Computed values

According to DD-RSH-CAM, La(In) in Al1 As4 In3 (P-43m) (an ordered alloy) has an only thermodynamically stable charge state of 0.00 e.

At the r²SCAN level, an O vacancy near the interface of Al2O3 on 4H-SiC(0001) (4.3 Å into the amorphous Al2O3 from interface 2, the C face, (000-1), of 4H-SiC against Al2O3, at a site bonded to 3 Al) (remark: one site in one model; a metastable level in HSE06; not converged with the cell's size; a lower structure may be missing; the same calculation in HSE06 missed its lab check) shows a thermodynamic charge-state transition energy (+2/+1) measured from the valence band top of 4H-SiC of 1.02 eV.

According to ωB97M-V/SMD//B3LYP-D4, HF2⁻ attack in water that cleaves the Si–O bond of Si(OH)3-OGe(OH)3 (a molecular model of SiGe oxide) (3 further explicit waters, etchant at 1 mol/L, associative path) (remark: this method missed its lab check) has a G(reactant complex) − G(separated reactants) at 25 °C of 4.8 kJ/mol, a Gibbs energy of activation for TS1 measured from the separated reactants (Si-F formation and H transfer, 25 °C) of 42.6 kJ/mol, a free energy of intermediate 1 (adduct) at 25 °C with respect to the separated reactants of 14.3 kJ/mol, a ΔG(separated reactants → TS2) at 25 °C (H transfer) of 30.6 kJ/mol, a relative Gibbs energy of the adduct INT2 (25 °C, separated reactants as zero) of 25.6 kJ/mol and a free energy of the third transition state (Si-O bond breaking) with respect to the isolated reactants at 25 °C of 28.5 kJ/mol.

According to PBEsol on HSE06 geometries, H(i)–N(i) in 4H-SiC (4H polytype, charge +1, spin 1/2, about Cs symmetry, nucleus: C with 4 Si at 1.85 to 1.91 Å, 3.73 Å from the atom with the most spin, mean of 2 alike) has a carbon-13 contact hyperfine coupling of 14.5 MHz, an axial component b of the carbon-13 hyperfine tensor (A∥ = a + 2b) of 5.32 MHz and a net unpaired spin inside the atomic Voronoi polyhedron of 0.050 electrons.

At the r2SCAN-D4//ωB97X-D3(BJ) level, the dissociative (e,2e) ionization of gas-phase PO(OH) to OH⁺ and neutral PO (remark: not checked against measurements) shows a 0 K thermochemical limit for the reaction of 17.64 eV.

At the HSE06 on r2SCAN+rVV10 geometries level, antipolar Pbca-HfO2 with 3.12% of the host cations replaced by lead and 1.56% of the oxygen sites left vacant to compensate (stress-free, one quasi-random Hf31PbO63 cell) (remark: not checked against measurements) shows an energy relative to the polar o-phase (Pca2_1) of -9.6 meV per formula unit.

According to r2SCAN + defect scattering theory, C on Si's site in HfSi2 (Cmcm) (the 4c Si site whose nearest neighbor is Si at 2.39 Å) (remark: not checked against measurements) has an orientationally averaged specific residual resistivity (dilute limit) of 7.94 μΩ cm per at.%, an a-axis residual resistivity per atomic percent in the dilute limit of 5.64 μΩ cm per at.%, a dilute-limit defect resistivity per at.% for current along b of 14.2 μΩ cm per at.% and a residual resistivity increase per at.% of defects along [001], dilute limit of 3.96 μΩ cm per at.%.

At the PBE0-D3(BJ)//ωB97X-D3(BJ) level, ion-pair dissociation of gaseous SF into S⁺ and F⁻ by electron impact (remark: not checked against measurements) shows a 0 K thermochemical limit for the reaction of 10.81 eV.